We ran r²SCAN on InGeSe3 (P-31m) and found that its mean atomic volume is 26.9 Å3/atom.

We ran PBEsol on β-Mn-type Al$_2$Mo$_3$C and found that its bulk modulus B is 235 GPa. Experiment gives it a bulk modulus of 221 GPa (β-Mn type, polycrystal, 298 K, Birch equation of state fit, high-pressure XRD).